Formula	Symmetry	Theory	G-modulus [GPa]	Young modulus [GPa]
CuFeO5P	No. 62	r2SCAN+U	61	161
TaMoN	P4/nmm	DFT-PBEsol	185	466
VScGe	No. 139	r2SCAN+rVV10	57	143
Cu2Pt3Ti	No. 65	DFT-r2SCAN	88	234
PrAgAl	Pnma	DFT-r2SCAN	27	70
Rh3Si4	No. 62	DFT-r2SCAN	101	258
Ti2Ba5N6	No. 2	DFT-r2SCAN	31	81
Zn3Ni12Cr	No. 123	DFT-r2SCAN	88	230
Cu3Er3Sb4	No. 220	DFT-r2SCAN	56	138
Zr2HfC3	No. 164	DFT (LDA)	183	442
Sr5Si2N6	No. 15	DFT-r2SCAN	42	108
SnAg5Mg2	No. 123	r2SCAN+rVV10	20	57